First-principles data

We ran r2SCAN+rVV10 on Pt<sub>2</sub>Ni<sub>3</sub>Si<sub>2</sub> (space group C2/m, #12) and found that its density of states within about 0.4 eV of the Fermi level is 0.513 states/eV per atom.
When the neutral Sn self-interstitial (Sn<sub>i</sub>) in La<sub>12</sub>AlSn<sub>3</sub> (space group P4/mmm, #123) (32-atom cell) is calculated with LDA, the density of states within about 0.4 eV of the Fermi level is 1.043 states/eV per atom.
When Mg<sub>3</sub>TiRh<sub>4</sub> (space group R-3m, #166) is calculated with HSE06, the density of states within about 0.4 eV of the Fermi level is 0.306 states/eV per atom.
We ran r2SCAN on Pb at the Pd position (Pb<sub>Pd</sub>) in TaPd<sub>2</sub> (space group Immm, #71) (1 in 18) and found that its density of states within about 0.4 eV of the Fermi level is 0.510 states/eV per atom.
We ran BEEF-vdW on Pb at the Ga position (Pb<sub>Ga</sub>) in ordered Mg<sub>7</sub>In<sub>0.5</sub>Ga<sub>0.5</sub> (space group P4/mmm, #123) (1 in 4) (remark: doubtful) and found that its density of states within about 0.4 eV of the Fermi level is 0.389 states/eV per atom.
We ran HSE06 on Ba<sub>2</sub>PtCuZn<sub>6</sub> (space group R-3m, #166) and found that its density of states within about 0.4 eV of the Fermi level is 0.444 states/eV per atom.
We ran PBEsol on CoPt5 (space group Amm2) and found that its density of states within about 0.4 eV of the Fermi level is 1.382 states/eV per atom, its spin polarisation near the Fermi level is -32.70 % and its largest spin moment on one atom is 2.135 μB.
We ran rVV10 on Cl at the Se position (Cl<sub>Se</sub>) in Sc<sub>2</sub>Se (space group P6<sub>3</sub>/mmc, #194) (1 in 8) and found that its density of states within about 0.4 eV of the Fermi level is 1.312 states/eV per atom.
When a neutral W monovacancy (v<sub>W</sub>) in V<sub>2</sub>W (space group Fd-3m, #227) (24-atom cell) is calculated with PBEsol, the density of states within about 0.4 eV of the Fermi level is 0.929 states/eV per atom.
We ran SCAN+rVV10 on P at the S position (P<sub>S</sub>) (next to 1 Mo and 2 Ti) in TiMo<sub>3</sub>S<sub>2</sub>Se<sub>6</sub> (space group Cm, #8) (1 in 4) and found that its density of states within about 0.4 eV of the Fermi level is 0.329 states/eV per atom.
When a neutral Nb monovacancy (V<sub>Nb</sub>) (next to 3 Al, 3 Co, 9 Fe and 1 Nb) in Nb<sub>3</sub>Fe<sub>7</sub>CoAl (space group P3m1, #156) (36-atom cell) is calculated with r2SCAN+rVV10 (remark: not the ground state), the density of states within about 0.4 eV of the Fermi level is 0.820 states/eV per atom, the spin polarisation near the Fermi level is 8.50 %, the net spin moment of the cell is 48.93 μB and the largest spin moment on one atom is 2.680 μB.
We ran HSE06 on P at the S position (P<sub>S</sub>) (3-fold site) in Bi<sub>5</sub>S<sub>8</sub> (space group F-43m, #216) (1 in 16) (remark: doubtful: the cells may differ in a second way, such as a distortion that only some of them made, so their differences needn't come from the stated change) and found that its density of states within about 0.4 eV of the Fermi level is 0.189 states/eV per atom.
We ran r2SCAN on Si at the As position (Si<sub>As</sub>) in NaCl-type indium monoarsenide (1 in 16) and found that its density of states within about 0.4 eV of the Fermi level is 0.520 states/eV per atom.
When Pd at the Pt position (Pd<sub>Pt</sub>) (site 2 of 3) in Pt<sub>5</sub>Cu<sub>3</sub> (space group R-3m, #166) (20% Pd) is calculated with r2SCAN+SOC, the density of states within about 0.4 eV of the Fermi level is 0.656 states/eV per atom.
When a neutral Ca monovacancy (V<sub>Ca</sub>) (3-fold site) in Ca<sub>2</sub>BN (space group C2/m, #12) (24-atom cell) is calculated with r2SCAN, the density of states within about 0.4 eV of the Fermi level is 0.310 states/eV per atom.
When a neutral Rh monovacancy (V<sub>Rh</sub>) in La<sub>4</sub>Rh (space group I4<sub>1</sub>/amd, #141) (30-atom cell) is calculated with HSE06, the density of states within about 0.4 eV of the Fermi level is 1.034 states/eV per atom.
When Hg at the Al position (Hg<sub>Al</sub>) (next to 6 Ni) in ZrNiCuAl (space group P-3m1, #164) (1 in 8) is calculated with HSE06, the density of states within about 0.4 eV of the Fermi level is 0.435 states/eV per atom.
When Zr<sub>4</sub>InGeN<sub>2</sub> (space group P-6m2, #187) is calculated with MVS, the density of states within about 0.4 eV of the Fermi level is 0.414 states/eV per atom.
When a neutral Ge monovacancy (V<sub>Ge</sub>) (site 6 of 6) in ordered Sn<sub>0.125</sub>Ge<sub>0.75</sub>Si<sub>0.125</sub> (space group R3m, #160) (32-atom cell) is calculated with BEEF-vdW, the density of states within about 0.4 eV of the Fermi level is 0.150 states/eV per atom.
When Ba substituting for K in KNa2CrO4 (space group I-42m) (1 in 4) is calculated with AM05, the density of states within about 0.4 eV of the Fermi level is 0.329 states/eV per atom, the spin polarisation near the Fermi level is 99.50 %, the net spin moment of the cell is 4.999 μB and the largest spin moment on one atom is 1.129 μB.
We ran PBEsol on C at the N position (C<sub>N</sub>) (site 1 of 7) in Ta<sub>3</sub>Nb<sub>4</sub>N<sub>7</sub> (space group Amm2, #38) (14.3% C) and found that its density of states within about 0.4 eV of the Fermi level is 0.269 states/eV per atom.
When a neutral Zn interstitial in Ca6ZnAl (space group C2/m) (32-atom cell) is calculated with HSE06, the density of states within about 0.4 eV of the Fermi level is 0.610 states/eV per atom.
We ran AM05 on HfZr<sub>3</sub>Ir<sub>4</sub>Ni<sub>4</sub> (space group Cm, #8) and found that its density of states within about 0.4 eV of the Fermi level is 0.771 states/eV per atom.
When Sn at the Al position (Sn<sub>Al</sub>) in Hf<sub>2</sub>PdAl<sub>3</sub> (space group P6<sub>3</sub>/mmc, #194) (1 in 18) is calculated with PBEsol, the density of states within about 0.4 eV of the Fermi level is 0.773 states/eV per atom.
When neutral antisite Pt on the Cu sublattice (Pt<sub>Cu</sub>) (site 1 of 6) in Pt<sub>2</sub>Cu<sub>3</sub> (space group Pm, #6) (30-atom cell) is calculated with r2SCAN+SOC, the density of states within about 0.4 eV of the Fermi level is 0.585 states/eV per atom.
We ran TASK on a neutral Cr vacancy in Ca3CrN3 (space group Cmcm) (28-atom cell) and found that its density of states within about 0.4 eV of the Fermi level is 0.136 states/eV per atom, its net spin moment of the cell is 0.000 μB and its largest spin moment on one atom is 0.004 μB.
We ran HISS on VCuGa2 (space group P4/mmm) and found that its density of states within about 0.4 eV of the Fermi level is 0.210 states/eV per atom.
When a neutral Ta monovacancy (V<sub>Ta</sub>) in Hf<sub>2</sub>TaSe<sub>4</sub>Te<sub>2</sub> (space group P3m1, #156) (36-atom cell) is calculated with HSE12s, the density of states within about 0.4 eV of the Fermi level is 0.207 states/eV per atom.
We ran HSE12s on a neutral Au vacancy (10-fold site) in Au4Ag7 (space group P-6m2) (33-atom cell) and found that its density of states within about 0.4 eV of the Fermi level is 0.238 states/eV per atom.
When CoPt3Ni2Si6 (space group P4mm) is calculated with AM05, the density of states within about 0.4 eV of the Fermi level is 0.278 states/eV per atom.
When the neutral Ga self-interstitial (Ga<sub>i</sub>) in Pd<sub>6</sub>Ga<sub>8</sub>Al (space group R-3, #148) (30-atom cell) is calculated with MGGAC, the density of states within about 0.4 eV of the Fermi level is 0.249 states/eV per atom.
When a neutral O monovacancy (V<sub>O</sub>) (1-fold site) in Cu<sub>2</sub>MoO<sub>5</sub> (space group C2/m, #12) (32-atom cell) is calculated with PBEsol (remark: doubtful: the moment doesn't fit the electron count, so bands are partly filled on this k-mesh), the density of states within about 0.4 eV of the Fermi level is 0.328 states/eV per atom, the spin polarisation near the Fermi level is -13.83 %, the net spin moment of the cell is 5.553 μB and the largest spin moment on one atom is 0.507 μB.